Simulation summary

Compound & Functional & V/N [Å³/atom] \\
\hline
Cu3Au-type Ni$_3$Pt & r2SCAN & 11.9 \\